DFT results

compound  symmetry  functional  remark  formation energy per atom [eV atom⁻¹]
Sc₄P₃Se  Pm-3m, cubic  MS1  -  -1.65
YbPdPb  P-62m  PBEsol  -  -0.67
Ta₂Bi₄O₁₁  P-1, triclinic  r2SCAN+D3(BJ)  -  -2.13
Mn₃Si₄  I4/mmm, tetragonal  PBEsol  -  -0.50
InPt₂Ba  P6₃/mmc, hexagonal  optPBE-vdW  doubtful: it includes the strain energy of another functional's geometry  -0.69
monoclinic Cu₂SiS₃  -  PBEsol  -  -0.50
La3In2  Immm  rMS-RPBEl  doubtful: it includes the strain energy of another functional's geometry  -0.48
GaIn₄P₄Sb  Imm2, orthorhombic  PBEsol  -  -0.17
Mn₃Ti₂Si  P6₃/mmc, hexagonal  PBEsol  -  -0.56
CuNi₈  I4/mmm, tetragonal  PBEsol  -  0.02
Pd₃Se₂  R32, rhombohedral  MS1  doubtful: it includes the strain energy of another functional's geometry  -0.30
Ti5WGe2Si2  Cmmm  r2SCAN  -  -0.38
Li₅NBr₂  Immm, orthorhombic  LDA  doubtful: it includes the strain energy of another functional's geometry  -1.21
Y3Al2S6  C2/m  r2SCAN  -  -1.66
Sc3Rh2In3  P-62m  LDA  doubtful: it includes the strain energy of another functional's geometry  -0.71
PtAsN  P2₁3, cubic  r2SCAN  doubtful: it includes the strain energy of another functional's geometry  0.01
Li₂AgNaRb₄Te₄  I-42m, tetragonal  LDA  -  -0.95
Pt₂MoSe₂S₃Te  P1, triclinic  LDA  doubtful: it includes the strain energy of another functional's geometry  -0.38
Sc₄TeSe  Cmcm, orthorhombic  vdW-DF-cx  doubtful: it includes the strain energy of another functional's geometry  -0.92
PtCaP  P2₁3, cubic  HSE06  doubtful: it includes the strain energy of another functional's geometry  -1.22
Al₆Cu₂RuW  Amm2, orthorhombic  r2SCAN  -  -0.22
PtHf₃S₈  P2/m, monoclinic  LDA  doubtful: it includes the strain energy of another functional's geometry  -1.36
AlWTi₂  Fm-3m, cubic  r2SCAN  -  -0.28
CdZnLa₄As₈  I-42m, tetragonal  PBEsol  -  -0.91